DFT results

Task: estimate the DFT-r2SCAN result for GaAl2 (Fddd).
Answer: atomic volume 17 Å^3/atom

Task: estimate the r²SCAN+rVV10 result for BaSrPI (R3m).
Answer: mean net atomic charge of Ba from Bader analysis 1.34 e, mean net atomic charge of Sr from Bader analysis 1.46 e, mean net atomic charge of P from Bader analysis -1.97 e and mean net atomic charge of I from Bader analysis -0.84 e